DFT results

DFT (PBEsol) gives MoMnTa8 (P-1, no. 2) (under 7.5 GPa pressure) a near-Fermi-level density of states (DOS, window half-width ≈ 0.2 eV) of 0.885 states/eV per atom.
PET-OMAD-S+D3(BJ) (machine-learned potential) gives WAlScO6 (P312, no. 149) an elastic stiffness constant C44 of 92.42 GPa, a Voigt-Reuss-Hill Poisson ratio ν_VRH of 0.289, a longitudinal wave velocity of the polycrystalline aggregate of 7.036 km s⁻¹, a transverse elastic wave velocity in the polycrystal of 3.833 km s⁻¹ and a Debye temperature from elastic constants of 580.4 K.
HSE12s predicts that GaCuPdIr (F-43m, no. 216) (under 2.5 GPa pressure) has a mean atomic volume of 13.3 Å3/atom.
vdW-DF-cx predicts that ordered CdS0.75Se0.25 (P3m1, no. 156) has a mean atomic volume of 25.6 Å3/atom.
PET-OMat-S (machine-learned potential) predicts that AlCo4Si3 (Im-3m, no. 229) has a mean atomic volume of 10.9 Å3/atom.
DFT (r2SCAN) predicts that Ag2CdSiSSe3 (Cm) (+2% biaxial strain in the (001) plane) has a mean atomic volume of 25.1 Å3/atom.
DFT-LDA predicts that cobalt aluminide (R-3m, no. 166) has a near-Fermi-level density of states (DOS, window half-width ≈ 0.4 eV) of 0.510 states/eV per atom.
DFT (r2SCAN) gives GaAl2Zr (P4/mmm, no. 123) a phonon-limited basal-plane resistivity at room temperature of 13.76 μΩ cm, a c-axis electron-phonon resistivity at room temperature of 12.48 μΩ cm, an electron-phonon coupling constant λ of 0.545 and an electron mean free path λ (300 K) of 7.304 nm.
MS-B86bl gives ZnVSe2 (P-4m2, no. 115) a total magnetic moment per atom of 0.00 Bohr magnetons per atom.
DFT (r2SCAN) gives InY2 (P63/mmc, no. 194) (ε_[1-100] = +1.2%, uniaxial) (remark: without LO-TO splitting) a highest-frequency Γ mode without LO–TO splitting of 167 1/cm.
DFT (PBEsol) gives β-calcium nitride a formation energy of -0.87 eV per atom. When Ca3N2 (hexagonal) is measured, the formation enthalpy is -432 kJ/mol.
DFT (r2SCAN) predicts that ordered Mo0.25W0.75O3 (Cm, no. 8) has a highest Γ-point phonon frequency of the simulation cell of 1048 1/cm.
DFT (PBEsol) predicts that Zr3Te (P4/mmm) (remark: doubtful: the cell is unstable against strain in DFT) has an elastic stiffness constant C11 of 82.34 GPa, an elastic stiffness constant C12 of 119.7 GPa, an elastic stiffness constant C13 of 48.58 GPa, an elastic stiffness constant C33 of 152.7 GPa and an elastic stiffness constant C44 of -16.06 GPa.
hybrid DFT (HSE06) gives CuAuF6 (R-3, no. 148) (shear strain of +1.5% between the [0001] and [11-20] directions) (remark: doubtful) a theoretical electronic band gap of 0.54 eV.
SevenNet-l3i5 (machine-learned potential) gives IrTiGe (P-6m2, no. 187) a mean atomic volume of 15.5 Å3/atom.
DFT-LDA gives ordered AlP0.5As0.25Sb0.25 (R3m, no. 160) ((0001) plane strained biaxially by +3%, remaining dimensions unchanged) a ΔE vs. the undeformed cell of 21.52 meV/atom and a mean in-plane stress (negative in compression) of 4.803 GPa.
DFT (r2SCAN) gives CsIF6 (R-3) a unit-cell parameter a of 7.996 Å, a c-axis length of 8.205 Å, a ρ_calc of 4.099 g/cm3, an avg. NN distance rNN of 2.139 Å, a minimum first-shell coordination distance d_min of F of 1.998 Å and a longest F–X distance (X = first-shell neighbor) of 1.998 Å.
hybrid DFT (HSE06) gives ordered Sc0.5In0.25Ga0.25N (Amm2, no. 38) a theoretical minimum direct energy gap of 3.119 eV.
HISS gives SmRh3C (Pm-3m) a theoretical electronic band gap of 0.00 eV.
rVV10 predicts that Al2TeSBr2 (P-1) has a harmonic mean of the directional hole effective masses of 0.812 mₑ, a Voigt–Reuss–Hill shear modulus of 8.54 GPa, an isotropic Young's modulus in the Voigt–Reuss–Hill (VRH) scheme of 21.93 GPa, a highest Γ-point phonon frequency of the simulation cell of 458.1 1/cm and a Voigt-Reuss-Hill Poisson ratio ν_VRH of 0.284.
DFT (r2SCAN) gives Rb3RhF6 (R-3) an average electron effective mass of 3.03 mₑ.
vdW-DF3-opt1 predicts that In3Sc2La (P4/mmm, no. 123) has a lowest ω_opt(Γ) (< 0 if imaginary) of 71.27 1/cm.
SG4 gives WPtCd (P4/nmm) a mean atomic volume of 16.6 Å3/atom.
MS2 predicts that Ga4InRhY (P4/mmm, no. 123) has a near-Fermi-level density of states (DOS, window half-width ≈ 0.2 eV) of 0.274 states/eV per atom.